Calculated properties

| Crystal | Symmetry | Theory | Vibrational free energy (50 K) [meV/atom] | Vibrational free energy (100 K) [meV/atom] | Vibrational free energy (200 K) [meV/atom] | Vibrational free energy (298 K) [meV/atom] | Vibrational free energy (600 K) [meV/atom] | Vibrational free energy (1000 K) [meV/atom] |
|---|---|---|---|---|---|---|---|---|
| Mn2TiS4 | Cm, No. 8 | r²SCAN | 37 | 34 | 19 | -7 | -128 | -346 |
| rock-salt SrS | Fm-3m, No. 225 | r²SCAN+rVV10 | 30 | 26 | 8 | -22 | -156 | -393 |
| NaBa2AgO4 | P4/mmm, No. 123 | r²SCAN | 45 | 42 | 28 | 4 | -110 | -319 |
| Ba2MnO3F | P4/nmm | r²SCAN+U | 43 | 40 | 26 | 2 | -112 | -322 |
| ZnCrTiS4 | Imma | r²SCAN | 44 | 41 | 29 | 7 | -102 | -305 |
| PbTm2S4 | Pnma, No. 62 | r²SCAN | 29 | 24 | 1 | -32 | -177 | -429 |
| Sr3SiP4 | Pnma | r²SCAN | 37 | 34 | 16 | -11 | -137 | -362 |
| FeScF6 | R-3, No. 148 | r²SCAN+U | 53 | 51 | 40 | 20 | -81 | -271 |